With GFN1-xTB (tight binding), we obtain for Ga2Al3PAs4 (Imm2) a bulk modulus of 64 GPa.
Calculations on NdBiTe (P4/nmm) with PET-OMat-S (machine-learned potential) yield a bulk modulus of 49 GPa.
With PET-OMat-S (machine-learned potential), we obtain for HfV3Cd2C2 (P3m1) a bulk modulus of 119 GPa.
With PET-OMat-S (machine-learned potential), we obtain for Ti2TaAl3 (Cmmm) a bulk modulus of 126 GPa.
Calculations on PdCuIn2Bi4 (P3m1) with PET-OMat-S (machine-learned potential) yield a bulk modulus of 50 GPa.
Calculations on MoCr4In (F-43m) (in the MoCr4Al lattice) with DFT-HSE06 yield a bulk modulus of 309 GPa.
Calculations on Ag7Cu (Cmmm) with DFT-PBEsol yield a bulk modulus of 123 GPa.
Calculations on ZrTiPd2Si2 (R3m) with DFT-HSE06 yield a bulk modulus of 157 GPa.
Calculations on WMoIr2Ru4 (Amm2) with PET-OMat-S (machine-learned potential) yield a bulk modulus of 294 GPa.
With PET-OMat-S (machine-learned potential), we obtain for Fe4Co8Ga3Si (Pm-3m) a bulk modulus of 192 GPa.
With DFT-r2SCAN, we obtain for W3Si2 (P4/mbm) (on the lattice of Nb3Si2) a bulk modulus of 162 GPa.
Calculations on Ta4V5 (I4/mmm) (in the Ta4Nb5 lattice) with DFT-PBEsol yield a bulk modulus of 105 GPa.
With PET-OMat-S (machine-learned potential), we obtain for EuAg2GeSi (I4mm) a bulk modulus of 69 GPa.
Calculations on ZrIrCo4 (F-43m) with DFT-PBEsol yield a bulk modulus of 235 GPa.
Calculations on Hf2MoGe2 (P4/mbm) with PET-OMat-S (machine-learned potential) yield a bulk modulus of 157 GPa.
Calculations on In2Se3S2 (Cm) with DFT-HSE06 yield a bulk modulus of 19 GPa.
Calculations on Ta2Ru7Co (P3m1) with PET-OMat-S (machine-learned potential) yield a bulk modulus of 246 GPa.
With MACE-MPA-0 (machine-learned potential), we obtain for Hf3WSi2C6 (P3m1) a bulk modulus of 159 GPa.
Calculations on FeAu2In (Pmmm) with DFT-PBEsol yield a bulk modulus of 140 GPa.
With DFT-HSE06, we obtain for Cd4MnSe4Te (I-4) a bulk modulus of 48 GPa.
Calculations on TiCo3Al2 (P4/mmm) with MACE-MPA-0 (machine-learned potential) yield a bulk modulus of 173 GPa.
Calculations on Zr5TiGa2C2 (Amm2) with DFT-PBEsol yield a bulk modulus of 141 GPa.
Calculations on HgClI (P21/m) with r²SCAN+rVV10 yield a bulk modulus of 11 GPa.
With DFT-PBEsol, we obtain for ZnCN2 (P63/mmc) a bulk modulus of 124 GPa.
With MACE-MPA-0+D3(BJ) (machine-learned potential), we obtain for LaAuS2 (Pc) a bulk modulus of 24 GPa.
Calculations on CuSn2 (Fm-3m) (in the IrSn2 lattice) with DFT-r2SCAN yield a bulk modulus of 83 GPa.
Calculations on La2RhPdB2N2 (P-4m2) with DFT-HSE06 yield a bulk modulus of 164 GPa.
Calculations on ScInGe (Cmcm) with DFT-r2SCAN yield a bulk modulus of 76 GPa.
Calculations on CrPd6Au2 (C2/m) with MACE-MPA-0 (machine-learned potential) (remark: not the ground state) yield a bulk modulus of 146 GPa.
With DFT-HSE06, we obtain for Zn3NbAu4 (P4/mmm) a bulk modulus of 137 GPa.
With PET-OMat-S (machine-learned potential), we obtain for CsRbZnH4 (Cmcm) a bulk modulus of 12 GPa.
Calculations on Ga3AlNP3 (Pmm2) with PET-OMat-S (machine-learned potential) yield a bulk modulus of 90 GPa.